At the r2SCAN-D4//ωB97X-D3(BJ) level, Ir(Me-amd)(CO)2(g) + NH2(g) → Ir(CH3NC(CH2)NCH3)(CO)2(g) + NH3(g) (Me-amd: N,N'-dimethylacetamidinate) (remark: the same calculation in ωB97M-V missed its lab check on activation energies) shows a ΔH‡(298 K) relative to separated reactants on the doublet surface of 2.7 kJ mol⁻¹. At the r²SCAN level, Ir on Al's site in wurtzite AlN (space group P63mc) (net spin 2 μB at charge -2 and 1 μB at charge -3, in a metastable form at charge -3) (remark: such values missed their lab check) shows a lattice relaxation energy in charge state -2, starting from the relaxed structure of charge state -3 of 0.84 eV, a Huang–Rhys factor in charge state -2, starting from the geometry of charge state -3 of 33, a ħΩ (charge -2, -2/-3 configuration coordinate) of 21 meV, a lattice relaxation energy in charge state -3, starting from the relaxed structure of charge state -2 of 0.73 eV, a Huang–Rhys factor in charge state -3, starting from the geometry of charge state -2 of 27 and a ħΩ (charge -3, -2/-3 configuration coordinate) of 21 meV.